DFT results

| crystal | space group | case | theory | remark | solute–vacancy binding energy (positive = attractive) [eV] |
|---|---|---|---|---|---|
| tantalum hemicarbide (Ta$_{2}$C) | P$\bar{3}$m1, no. 164 | vacancy-mediated Pd diffusion, substitutional on the Ta site, paired with V_Ta | PBEsol on r²SCAN geometries | not checked against measurements | 0.75 |
| ruthenium monosilicide (RuSi) | Pm$\bar{3}$m, no. 221 | vacancy-mediated Ga diffusion, substitutional on the Si site, paired with V_Si | r2SCAN meta-GGA | not checked against measurements; may not be converged with the cell's size | -0.17 |
| TiN | Fm-3m | K migration by the vacancy mechanism, on Ti's site, paired with a vacancy of Ti | RPBE on r²SCAN geometries | not checked against measurements | 0.02 |
| purple plague (AuAl$_{2}$) | Fm$\bar{3}$m, no. 225 | vacancy-mediated Bi diffusion, substitutional on the Al site, paired with V_Al | RPBE on r²SCAN geometries | not checked against measurements | 0.66 |
| Ru$_{2}$Al$_{3}$ | I4/mmm, no. 139 | vacancy-mediated Na diffusion, substitutional on the Al site, paired with V_Al | PBEsol on r²SCAN geometries | not checked against measurements | 0.28 |
| zirconium carbide (ZrC) | Fm$\bar{3}$m, no. 225 | vacancy-mediated Mn diffusion, substitutional on the Zr site, paired with V_Zr | RPBE on r²SCAN geometries | not checked against measurements | 1.25 |
| Ti2AlN | P63/mmc | In migration by the vacancy mechanism, on Al's site, paired with a vacancy of Al | optB86b-vdW on r²SCAN geometries | not checked against measurements | 0.14 |
| IrAl | Pm$\bar{3}$m, no. 221 | vacancy-mediated W diffusion, substitutional on the Al site, paired with V_Al | optB86b-vdW on r²SCAN geometries | not checked against measurements; may not be converged with the cell's size | 0.40 |
| molybdenum disilicide (MoSi$_{2}$) | I4/mmm, no. 139 | vacancy-mediated Mn diffusion, substitutional on the Mo site, paired with V_Mo | optB86b-vdW on r²SCAN geometries | not checked against measurements; may not be converged with the cell's size | 0.13 |
| hafnium nitride (HfN) | Fm$\bar{3}$m, no. 225 | vacancy-mediated Be diffusion, substitutional on the N site, paired with V_N | RPBE on r²SCAN geometries | not checked against measurements | 0.20 |
| nickel monoaluminide (NiAl) | Pm$\bar{3}$m, no. 221 | vacancy-mediated K diffusion, substitutional on the Ni site, paired with V_Ni | r2SCAN meta-GGA | not checked against measurements; may not be converged with the cell's size | 0.26 |
| rhodium silicide (RhSi) | Pnma, no. 62 | vacancy-mediated Cd diffusion, at a Si lattice site with a paired Si vacancy, cell axes ordered b < a < c | r2SCAN meta-GGA | not checked against measurements | 0.51 |
| titanium disilicide (TiSi$_{2}$) | Fddd, no. 70 | vacancy-mediated K diffusion, substituting for Si, as a complex with a vacant Si site, axes ordered a < b < c | PBEsol on r²SCAN geometries | not checked against measurements | 1.70 |
| Ni$_{2}$Al$_{3}$ | P$\bar{3}$m1, no. 164 | vacancy-mediated In diffusion, initial configuration In on Ni site plus V(Ni), ground-state pair has In shifted to the Al site | optB86b-vdW on r²SCAN geometries | not checked against measurements; the host rearranges differently round the pair and the lone vacancy | 0.86 |
| dinickel silicide (Ni$_{2}$Si) | Pnma, no. 62 | vacancy-mediated Ga diffusion, at a Ni lattice site with a paired Ni vacancy, cell axes ordered b < a < c | PBEsol on r²SCAN geometries | not checked against measurements | 0.24 |
| RuTi | Pm$\bar{3}$m, no. 221 | vacancy-mediated Na diffusion, substitutional on the Ti site, paired with V_Ti | RPBE on r²SCAN geometries | not checked against measurements; may not be converged with the cell's size | -0.38 |
| HfC | Fm-3m | Au migration by the vacancy mechanism, on Hf's site, paired with a vacancy of Hf | optB86b-vdW on r²SCAN geometries | not checked against measurements | 3.05 |
| VN | P-6m2 | Fe migration by the vacancy mechanism, on N's site, paired with a vacancy of N | r2SCAN meta-GGA | not checked against measurements | 1.65 |
| ditantalum nitride (Ta$_{2}$N) | P$\bar{3}$1m, no. 162 | vacancy-mediated Y diffusion, substitutional on the Ta site, paired with V_Ta | optB86b-vdW on r²SCAN geometries | not checked against measurements | 0.08 |
| dimolybdenum carbide (Mo$_{2}$C) | Pbcn, no. 60 | vacancy-mediated Re diffusion, substituting for Mo, with an Mo vacancy partner, cell setting a < c < b | PBEsol on r²SCAN geometries | not checked against measurements | 0.23 |
| niobium carbide (NbC) | Fm$\bar{3}$m, no. 225 | vacancy-mediated Mn diffusion, substitutional on the C site, paired with V_C | optB86b-vdW on r²SCAN geometries | not checked against measurements | 0.10 |
| tantalum carbide (TaC) | Fm$\bar{3}$m, no. 225 | vacancy-mediated Cd diffusion, substitutional on the C site, paired with V_C | RPBE on r²SCAN geometries | not checked against measurements | 0.11 |
| titanium silicon carbide (Ti$_{3}$SiC$_{2}$) | P6$_{3}$/mmc, no. 194 | vacancy-mediated Fe diffusion, substitutional on the Si site, paired with V_Si | optB86b-vdW on r²SCAN geometries | not checked against measurements | -0.01 |
| TiC | Fm-3m | Os migration by the vacancy mechanism, on Ti's site, paired with a vacancy of Ti | PBEsol on r²SCAN geometries | not checked against measurements | 0.59 |